Simulation summary

Task: estimate the rev-vdW-DF2 result for a bilayer of GaSe-type In2SeTe (Se-In-In-Te from the bottom) midway between AbbA BccB and AbbA CaaC stacking (sites labeled bottom to top, uppercase for anions and lowercase for cations) (remark: not checked against measurements; sensitive to the choice of valence shells).
Answer: stacking energy relative to AbbA BccB 25.46 meV per unit cell and vdW gap d_vdW (atomic plane to atomic plane) 3.262 angstrom